| compound | symmetry | case | theory | remark | result |
|---|---|---|---|---|---|
| Ta2WVP4 | P-6m2 | - | DFT (PBEsol) | - | lowest optical phonon at the zone centre (negative if imaginary) 103.9 cm⁻¹; resistivity from phonons at 300 K (in the basal plane) 24.83 μΩ cm; resistivity from phonons at 300 K (along c) 25.63 μΩ cm; electron-phonon coupling constant λ 0.238; electrons' mean free path at 300 K 9.732 nm |
| BaHfBi2 | R-3m | -1% isotropic strain within the (0001) plane | DFT (PBEsol) | - | lowest optical phonon at the zone centre (negative if imaginary) 73.69 cm⁻¹ |
| ZrCuAl | P-6m2 | - | SevenNet-0 (machine-learned potential) | doubtful | volume 17.0 Å³/atom |
| Cu2CdSiSSe3 | Cm | -1.6% uniaxial strain along [100] | PBE0 | without LO-TO splitting | highest zone-center phonon frequency 485 cm-1 |
| CsPbBr3 | R-3c | +1.5% isotropic strain within the (0001) plane | HSE06 hybrid DFT | - | calculated band gap 2.62 eV |
| Ti2W3 | R-3m | +1% isotropic strain within the (0001) plane | r2SCAN meta-GGA | without LO-TO splitting | highest zone-center phonon frequency 273 cm-1 |
| WZrGe2 | P-6m2 | lattice fixed to that of WTiGe2 | DFT (PBEsol) | - | phonon-limited resistivity at 300 K 17.1 μΩ cm |
| LaGa6Al | P4/mmm | - | PET-MAD-S 1.6 (machine-learned potential) | - | elastic constant C44 42.03 GPa; Poisson's ratio (Hill average) 0.346; longitudinal speed of sound in a polycrystal 4.155 km/s; transverse speed of sound in a polycrystal 2.015 km/s; elastic Debye temperature 249.3 K |